Simulation summary

At the PBEsol level, Si: the Si(001) surface with 1 Br, 1 P and 1 Si added, structure 15bf5d shows an E_rel (start = 0) of -1.39 eV.